Computed values

## perovskite BaSnO3, under uniaxial strain of -1% in the [111] direction
GGA-PBEsol results
energy relative to the unstrained cell: 1.163 meV/atom
uniaxial stress, positive in tension: -2.453 GPa